{"formula": "diamond cubic Si", "sg": "Fd-3m", "case": "Se on Si's site, charge +1, spin 1/2, about Td symmetry, nucleus: Si with 3 Si at 2.34 Å and 1 Se at 2.53 Å, with the most spin, mean of 4 alike", "xc": "DD-PBE0 on HSE06 geometries", "net spin within the atom's Voronoi cell [electrons]": 0.108}